{"formula": "the reaction SiHCl3* → SiHCl2* + Cl* on Si-terminated Mo3Si(110) precovered with 3.7 N(CH3)2 per nm²", "case": "1.35 nm² cell", "xc": "rev-vdW-DF2", "remark": "the barrier may be too high, as the path starts above the reactants' lowest state; the search may have missed a lower arrangement of the layer; a lower path may have been missed; DFT didn't follow the whole path", "r(Si···Cl) of the scissile bond in the transition structure [Å]": 2.07, "imaginary frequency of the transition state (magnitude, rigid slab) [cm-1]": 71, "net adsorbate charge at the transition state from Bader analysis [e]": -0.19, "zero-point energy contribution to the forward activation barrier [eV]": -0.04}
{"formula": "reaction SiCl* → Cl* + Si* on Ru/Si-terminated CsCl-type RuSi(110) precovered with 6.2 P per nm²", "case": "0.97 nm² cell", "xc": "rev-vdW-DF2", "remark": "the barrier may be too high, as the path starts above the reactants' lowest state; the surface itself rearranges", "r(Si···Cl) of the scissile bond in the transition structure [Å]": 2.97, "imaginary frequency of the transition state (magnitude, rigid slab) [cm-1]": 87, "net adsorbate charge at the transition state from Bader analysis [e]": -0.10, "zero-point energy contribution to the forward activation barrier [eV]": -0.04}